Calculated properties

DFT (r2SCAN) predicts that rhombohedral Cd6ZnTe7 (cadmium zinc telluride) (R3m, No. 160) has a mass density of 5.649 g cm⁻³, a ⟨d_NN⟩ of 2.797 Å, a lattice constant a of 4.590 Å, a lattice constant c of 78.94 Å and an average Te-site bond length (4 nearest neighbors) of 2.814 Å.
DFT (r2SCAN) predicts that 2H-GaAgO2 has a mass density of 7.233 g cm⁻³, a ⟨d_NN⟩ of 2.024 Å, a lattice constant a of 2.991 Å, a lattice constant c of 12.43 Å and an avg. distance from Ga to its 6 NNs of 1.998 Å.